HISS run on CrIr3 [Pm-3m], (111) surface, 6.5 Å film finished: density of states within about 0.2 eV of the Fermi energy = 0.505 states/eV per atom, maximum local spin moment = 3.562 Bohr magnetons
r2SCAN+rVV10 run on ordered W0.5Mo0.5SSe [Pmm2, No. 25], F-on-S substitution (next to 1 Mo and 2 W), on 1 of 8 sublattice sites finished: total magnetization of the cell = 1 Bohr magnetons, maximum local spin moment = 0.696 Bohr magnetons
HSE06@PBE run on zinc telluride, (110) surface, film 4.3 angstroms in thickness finished: E_vac − E_CBM = 2.7 eV; vs measured: ZnTe (F-43m): electron affinity 3.5 eV (300 K)
DFT-r2SCAN run on CoZnSnO4 [Imma, No. 74], neutral Sn antisite on the Co site, 28-atom simulation cell (remark: doubtful: the moment doesn't fit the electron count, so bands are partly filled on this k-mesh) finished: total magnetization of the cell = 7.761 Bohr magnetons, maximum local spin moment = 2.460 Bohr magnetons
MACE-MPA-0 (machine-learned potential) run on Ir2B3 [P63/mmc], neutral B vacancy (6-fold site), 70-atom cell, Ir-rich (remark: doubtful: it relaxed to a cell whose proportions differ from the given one's by over 8%) finished: defect formation enthalpy ΔHf = -0.2 eV
MACE-MPA-0+D3(BJ) (machine-learned potential) run on RbAuI4O12 [P1, No. 1], neutral O vacancy (site 6 of 6), 36-site supercell, all Δμ = 0 relative to the elemental phases finished: defect formation enthalpy ΔHf = 1.3 eV
SevenNet-l3i5 (machine-learned potential) run on NbVC [Pnma, No. 62] finished: formation energy from the elements = -0.4 eV/atom
r2SCAN+D3(BJ) run on Ba2SrSeO6 [Fm-3m, No. 225], As-on-O substitution, on 1 of 24 sublattice sites (remark: doubtful: it includes the strain energy of another functional's geometry) finished: ΔE_sub = 7.3 eV
DFT-HSE06 run on HgZnTe2 [P3m1], Sb substituting for Te (next to 4 Hg), 1 in 16 finished: ΔE_sub = 1.1 eV
r2SCAN+D3(BJ) run on ordered HfS1.6Se0.4, neutral Hf vacancy (next to 4 S and 2 Se) in a sheet, 30-atom simulation cell (remark: doubtful: the moment doesn't fit the electron count, so bands are partly filled on this k-mesh) finished: total magnetization of the cell = 0.669 Bohr magnetons, maximum local spin moment = 0.397 Bohr magnetons
r2SCAN+D3(BJ) run on gallium(III) antimonide, Ir-on-Ga substitution, on 1 of 16 sublattice sites (remark: doubtful) finished: ΔE_sub = 2.0 eV
DFT-r2SCAN run on ZrNbMn2 [Fm-3m, No. 225], W-on-Nb substitution, on 1 of 8 sublattice sites finished: density of states within about 0.4 eV of the Fermi energy = 0.688 states/eV per atom, spin polarization ratio near the Fermi energy = -44.70 %, maximum local spin moment = 0.532 Bohr magnetons
OFR2 run on In7GaAs4Sb4 [Pm], Te substituting for As (site 4 of 4), 1 in 8 (remark: doubtful: it includes the strain energy of another functional's geometry) finished: ΔE_sub = 0.1 eV
DD-r2SCANH run on Bi2Al4O9 [Pbam, No. 55] finished: theoretical largest energy gap near the Fermi level = 5.263 eV, theoretical energy gap between occupied and unoccupied states = 5.263 eV
rVV10 run on ordered Al2Zr0.5Ti0.5O5 [Amm2, No. 38] finished: theoretical largest energy gap near the Fermi level = 3.254 eV, theoretical energy gap between occupied and unoccupied states = 3.254 eV
optPBE-vdW run on U2PN2 [P-3m1, No. 164], (10-11) surface, film 5.8 angstroms in thickness finished: spin polarization ratio near the Fermi energy = 74.49 %, maximum local spin moment = 1.716 Bohr magnetons